DFT results

With HSE06 hybrid DFT, we obtain for Ag2ClBr (Fmm2) a volume of 32.9 Å³/atom. With r2SCAN meta-GGA, we obtain for SrCa2Cu2 (P4/mbm) a lattice constant a of 7.928 Å and a lattice constant c of 4.448 Å.